DFT results

Crystal  Case  Theory  Remark  Result
protonolysis reaction SiBr3Cl(g) + HCl(g) → SiBr2Cl2(g) + HBr(g)  -  PBE0-D3(BJ)//ωB97X-D3(BJ)  the same calculation in ωB97M-V missed its lab check on activation energies  activation enthalpy at 298 K (from separated reactants, singlet path) 145.3 kJ/mol
gas-phase protolysis MoH2(EtCp)2 + HI → MoH(EtCp)2I + H2  -  PW6B95-D3(BJ)//ωB97X-D3(BJ)  the same calculation in ωB97M-V missed its lab check on activation energies  activation enthalpy at 298 K (from separated reactants, singlet path) 56.3 kJ/mol
gas-phase protolysis Co(EtCp)2 + HCOOH → Co(EtCp)(HCOO) + EtCpH  EtCpH: 1-ethylcyclopentadiene  PBE0-D3(BJ)//ωB97X-D3(BJ)  the same calculation in ωB97M-V missed its lab check on activation energies; part of the path wasn't followed, so the barrier may be higher  activation enthalpy at 298 K (from separated reactants, doublet path) 67.5 kJ/mol
gas-phase reaction of Nb(N(CH3)2)5 with H2O2 to form Nb(N(CH3)2)4(OOH) and HN(CH3)2  -  ωB97M-V//ωB97X-D3(BJ)  this method missed its lab check on activation energies; part of the path wasn't followed, so the barrier may be higher  activation enthalpy at 298 K (from separated reactants, singlet path) -33.6 kJ/mol